With HSE06, we obtain for lithium cadmium indium fluoride (LiCdInF6) (space group P42nm, no. 102) a calculated lowest direct bandgap of 6.42 eV and a calculated band gap including spin-orbit coupling of 6.09 eV.
With r²SCAN, we obtain for Rh2ZrGe (space group Cmcm) a NN Rh–Ge separation of 2.51 Å and a NN Rh–Zr separation of 2.85 Å.
Calculations on the Rh-Ir-Pd-Pt compound RhIrPdPt (space group R3m, no. 160) with HSE06 yield a calculated band gap of 0.00 eV.
Calculations on WRh2 (space group Pnma) with r²SCAN yield an interband ε_2 at 0.5 eV of 98, an interband ε_2 at 0.75 eV of 70, an interband ε_2 at 1 eV of 52, an interband ε_2 at 1.25 eV of 43, an interband ε_2 at 1.5 eV of 41 and an interband ε_2 at 2 eV of 39.